bare Rh(111) slab, C atom (in C5O5W; bonded to O and W, and to 3 Rh of the surface) of the adsorbed product of the step W(CO)5* → W(CO)4* + CO* (earlier: W(CO)6 dissociates at its bond to CO), coverage 1.01 per nm² by r2SCAN+rVV10 (remark: the product may have lower forms) -> bond length C-O 1.24 Å, bond length C-W 2.71 Å, shortest bond length C-Rh (to the surface) 2.03 Å, longest bond length C-Rh (to the surface) 2.05 Å, height above the adsorbate-free surface's top heavy atom 1.4 Å
[Pd(C5H7O2)(H2O)2]+ in water, square planar, singlet, ligand bound by 2 carbonyl O; ligand, in any protonation state: acetylacetonate by ωB97M-V/SMD//B3LYP-D4 with no outer waters (remark: a structure keeps a stray imaginary mode) -> HOMO energy -9.234 eV, LUMO energy (may be a diffuse state) -0.307 eV, continuum solvation energy -262.4 kJ/mol, dipole moment (about the center of mass) 5.95 D
amorphous InGaZnO_x (In/Ga/Zn molar ratio 2/1/1), O atom (bonded to 2 In and 1 Ga; 3.74 Å from the defect) at interstitial H (charge -1; as H on metal; nearest metals Ga at 1.9 Å, In at 2.0 Å, Zn at 2.5 Å, In at 3.0 Å and In at 3.1 Å) by HSE06 on r2SCAN geometries (remark: such values missed their lab check; a learned potential made the glass; usually not the lowest form at this charge) -> quadrupole coupling C_Q of ¹⁷O 4.38 MHz
monoclinic HfO2, complex formed by an O self-interstitial and an O self-interstitial, charge -1, spin 1/2, about C1 symmetry, nucleus: Hf with 8 O at 2.06 to 2.31 Å, 2.09 Å from the atom with the most spin by PBEsol on HSE06 geometries (remark: this charge is never the stable one) -> net spin on the atom (in its Voronoi cell) -0.010 electrons
pristine Ru(0001) compared to a-Al2O3 with a surface OH density of 7.2 per nm², initial uptake of (ethylcyclopentadienyl)(pyrrolyl)ruthenium with no inhibitor, precursor at 10 Pa by transition-state theory on r2SCAN+rVV10 (no better than guessing on published processes) (remark: this method missed its lab check on sticking probabilities; first steps on ideal surfaces, not a film's selectivity; one patch of a glass that a learned potential made; the slab has a lower form; this approach missed its lab check on selectivity; uptake on Al2O3 is rough; uptake on Ru(0001) may be too high) -> log10 of the uptake rate on Ru(0001) over that on Al2O3 (150 °C) 0.0
OH(ads) on PhEt/Mo(110) (PhEt coverage 1.7 nm⁻²), 1.75 nm² cell, PhEt: ethylbenzene by optB88-vdW//rev-vdW-DF2 (remark: the same calculation in rev-vdW-DF2 missed its lab check on clean surfaces; the search may have missed a lower arrangement of the layer) -> formation energy (against H2O(g) and H2(g)) -1.30 eV
an isolated pair of neutral V and Ba atoms, lowest electronic state found, spin-unrestricted by scalar-relativistic MP2 (remark: less sure, as one determinant describes the pair poorly; unlike r2SCAN's) -> net number of unpaired spins (1.4 Å apart) 1, net number of unpaired spins (2 Å apart) 1
N(CH3)2* → CH3NCH2* + H* on the Al-terminated Al3Ti(110) surface by harmonic transition-state theory on rev-vdW-DF2 (remark: this method missed its lab check on barriers) -> log10 of the forward rate constant in s⁻¹ (200 °C) 1.3, log10 of the forward rate constant in s⁻¹ (300 °C) 3.4, log10 of the forward rate constant in s⁻¹ (400 °C) 4.8, log10 of the backward rate constant in s⁻¹ (300 °C, per site at unit coverages) 10.0
(2×2)-O/Ru(0001) (0.25 ML, hcp hollow), surface Ru atom (bonded to O and 9 Ru, and to Cl of the adsorbate; 1.1 Å below the adsorbate-free surface's top heavy atom) beside reacted SiMe2Cl2 (split into C2H6ClSi (on O and Ru) and Cl (on Ru)), coverage 0.99 per nm² by RPBE ΔSCF on r2SCAN+rVV10 geometries (remark: its lab check passed, but had no case like this; other products may be lower) -> core-level Ru 3d5/2 binding energy (from the Fermi level, calibrated to one measured line) 280.08 eV, core-level Ru 3d5/2 binding-energy shift (relative to the substrate's own line) 0.09 eV
amorphous ternary oxide containing gallium and zinc in a mole ratio of 1 to 5, O atom (neighbours Zn at 1.89 Å (which has 3 O), Zn at 1.98 Å (4 O), Zn at 2.06 Å (4 O), Zn at 2.17 Å (3 O); 3.3 Å from the defect) at an O vacancy holding one H (charge -1; as H on metal; the missing O was bonded to 4 Zn; nearest metals Zn at 1.7 Å, Zn at 2.1 Å, Zn at 2.2 Å, Zn at 2.7 Å and Ga at 3.1 Å) by HSE06 ΔSCF on r2SCAN geometries (remark: not checked against measurements; a learned potential made the glass; it may ionize in a larger cell; metals trap two of the electrons, and in HSE06 such forms are almost never as stable as charge +1; without the cell's charged background, about 0.2 eV higher per unit of positive charge) -> core-level O 1s binding-energy shift (relative to its element's mean in the defect-free film) -0.65 eV
CH3C(CH2)CH3 adsorbed on Ru/Si-terminated CsCl-type RuSi(110) by r2SCAN+rVV10//rev-vdW-DF2 (remark: the same calculation in rev-vdW-DF2 missed its lab check) -> adsorption energy (negative if bound) -0.95 eV, formation energy (against CH4(g) and H2(g)) 2.75 eV
gas-phase dissociative electron attachment e⁻ + Zr(vinyl)Cl3 → ZrCl3⁻ + C2H3 by ωB97M-V//ωB97X-D3(BJ) (remark: not checked against measurements; a ground state's spin is unsure) -> thermochemical threshold energy at 0 K 1.97 eV
amorphous InGaZnO4 quenched at 270 K/ps, O atom (bonded to 1 Ga and 2 Zn; 3.01 Å from the defect) at an O vacancy holding one H (charge -1; as H on metal; the missing O was bonded to 2 In and 2 Ga; nearest metals Ga at 2.1 Å, In at 2.4 Å, Ga at 2.4 Å, In at 2.8 Å and In at 3.2 Å) by HSE06 on r2SCAN geometries (remark: such values missed their lab check; a learned potential made the glass; it may ionize in a larger cell; metals trap two of the electrons, and in HSE06 such forms are almost never as stable as charge +1; includes a lasting rearrangement of the glass) -> quadrupole coupling C_Q of ¹⁷O 4.84 MHz
the reaction WBr5* → WBr4* + Br* on Si-terminated tetragonal WSi2(112) by rev-vdW-DF2 (remark: this method puts whole depositions too far uphill; the surface itself rearranges) -> reaction energy (each species adsorbed separately) -0.63 eV
substrate-free ZrO2 film with a thickness of 6 cation layers, cut parallel to the (100) plane of the polar Pca21 crystal, polar axis c, with 2 H2O taken up on each face per 26 Å² cell by r2SCAN+rVV10 (remark: not checked against measurements) -> mean bond length of O bound to 2 cations (at the surface) 2.02 Å, mean Bader charge of O bound to 2 cations (at the surface) -1.26 e, mean bond length of O bound to 3 cations (at the surface) 2.14 Å, mean Bader charge of O bound to 3 cations (at the surface) -1.34 e, mean bond length of OH bound to 2 cations (at the surface) 2.21 Å, mean Bader charge of OH bound to 2 cations (at the surface) -0.70 e
dmap adsorbed on Cu(111), dmap: 1-dimethylamino-2-propoxide by RPBE//rev-vdW-DF2 (remark: the same calculation in rev-vdW-DF2 missed its lab check) -> formation energy (against CH4(g), H2O(g), NH3(g) and H2(g)) 6.39 eV